Simulation summary

| Crystal | Symmetry | System | Method | Remark | Result |
|---|---|---|---|---|---|
| amorphous 5:1:6 indium-gallium-zinc oxide | - | O atom (bonded to 2 In and 2 Zn; 3.00 Å from the defect) at interstitial H (charge -1; as H on metal; nearest metals Zn at 1.7 Å, Zn at 1.8 Å, Zn at 2.9 Å, Zn at 2.9 Å and In at 3.1 Å) | r²SCAN | not checked against measurements; a learned potential made the glass; usually not the lowest form at this charge; without the cell's charged background, about 0.2 eV higher per unit of positive charge; with the core hole its sign may differ | ΔEB(O 1s, initial state) with respect to the pristine-film O average -0.07 eV; change in the atom's initial-state O 1s binding energy on introducing the defect -0.12 eV |
| gas-phase dissociation CoCp(thf)⁺ → Co(thf) + Cp⁺ | - | thf: tetrahydrofuran | ωB97M-V//ωB97X-D3(BJ) | not checked against measurements | energy change on dissociation at 0 K 6.20 eV |
| CO2* → CO* + O* on Si-terminated Mo3Si(110) with 17.0 O nm⁻² preadsorbed | - | slab area 1.35 × 10⁻¹⁴ cm² per cell | harmonic transition-state theory on r2SCAN+rVV10//rev-vdW-DF2 | the same calculation in rev-vdW-DF2 missed its lab check on clean surfaces' barriers; the layer has a lower arrangement that the search missed; the surface itself rearranges; counts from the reactant's rearranged layer; the top may be too high, as its layer is in a higher form than the reactant's; the search may have missed a lower arrangement of the layer; may include a further rebuilding of the surface | base-10 logarithm of the reaction probability per incident gas molecule at 300 °C, if not blocked by the layer -13.8 |
| Ge(100)-(2×1) surface with every dimer terminated by one H per atom, loaded with 0.8 HCl/nm² | - | periodic surface cell, 1.28 nm² in area | RPBE//r2SCAN+rVV10 | a rebuilt layer, which a real surface needn't reach; r2SCAN+rVV10 missed its lab check on level shifts | shift of the vacuum level from the unmodified surface, relative to the potential deep in the slab 0.29 eV |
| CuAu-type InGaAs2 | - | complex formed by a Zn-for-Ga substitution and a Si-for-In substitution, In and Ga in alternate (001) planes (the real alloy is mostly random), charge 0, atom: Si with 4 As at 2.39 to 2.42 Å, part of the defect | PBEsol ΔSCF on r2SCAN geometries | such values missed their lab check; one k-point can split like atoms by about 0.3 eV; the frozen core may make Si's shifts 10 to 20% too large | Si 2p binding energy minus that of silicon substituting for gallium in charge state +1 -0.32 eV |
| CO adsorbed on Ru/Si-terminated CsCl-type RuSi(110) precovered with 14.4 Si per nm² | - | 0.97 nm² cell | rev-vdW-DF2 | this method missed its lab check on clean surfaces; an adsorbed state may be short-lived | energy of adsorption (negative = exothermic) -0.54 eV; change in E_ads with respect to the pristine surface (positive = less strongly bound) 1.23 eV |
| single Co impurity atom in glassy SiO2 with 1 OH group to 6 Si | - | most stable site in each amorphous cell, cell-averaged | r²SCAN | not checked against measurements; the glass is a bond-switching model | charge-state transition level (+1/+2) referenced to the VBM 2.29 eV; charge-state transition level (0/+1) referenced to the VBM 3.09 eV; charge-state transition level (−1/0) referenced to the VBM 4.76 eV |
| aqueous conversion of [Zn(C2H6O7P2)(H2O)4] (octahedral, singlet, ligand bound by 2 phosphoryl O, protonated at alcohol O and phosphoryl O ×2) to [Zn(C2H6O7P2)(H2O)3] (trigonal bipyramidal, singlet, ligand bound by 2 phosphoryl O, protonated at alcohol O and phosphoryl O ×2) | - | balanced by liquid water; ligand, in any protonation state: 1-hydroxyethane-1,1-diphosphonate | r2SCAN-D4/SMD//B3LYP-D4 with no outer waters | not checked against measurements | ΔG⦵ at 25 °C 14.0 kJ mol⁻¹ |
| alpha-gallium mononitride | - | Rh interstitial, charge +2, spin 1/2, about Cs symmetry, nucleus: Rh with 6 N at 2.15 to 2.41 Å and 6 Ga at 2.29 to 2.72 Å, part of the defect and with the most spin | PBEsol on HSE06 geometries | transition-metal guests' couplings missed their lab check; the orbital term is left out, and may be large | A_iso(¹⁰³Rh) 15.8 MHz; anisotropic ¹⁰³Rh hyperfine constant b (A∥ = a + 2b) -19.9 MHz |
| gas-phase protolysis TaH3Cp2 + CH3CH2OH → TaH3(CH3CH2O)Cp + CpH | - | - | ωB97X-D3(BJ) | - | entropy of reaction at 298 K and 1 bar 46.5 J/(mol K); ΣZPE(products) − ΣZPE(reactants) -8.4 kJ mol⁻¹ |
| hydroxylated α-cristobalite SiO2(101) (single silanols, 4.9 OH/nm²) | - | reaction O-WCl5* + NH3 → O-WCl4(NH2)* + HCl (co-reactant's ligand exchange; following O-H* + WCl6 → O-WCl5* + HCl; the grafted W is bonded to one O of the surface), simulation box cross-sectional area: 1.63 nm2 | r2SCAN+rVV10 | - | reaction-induced change in the cell's outward surface dipole, with any gaseous byproduct removed, relative to the surface before the step -0.04 e Å |
| monoclinic ZrO2 | P21/c | Y on Zr's site, net spin 2 μB at charge +1 and 1 μB at charge 0, in a metastable form at charge +1 | HISS | the same atoms are lower as another defect; such values missed their lab check | 1D effective phonon energy ħΩ, charge +1, +1/0 CCD 35 meV; Franck–Condon shift dFC in charge state 0, from the geometry of charge state +1 1.43 eV; Huang–Rhys S of the final charge state 0 after a vertical transition at the geometry of charge state +1 34; 1D effective phonon energy ħΩ, charge 0, +1/0 CCD 38 meV; full width at half maximum of the emission band at 0 K for electron capture at charge +1 0.60 eV |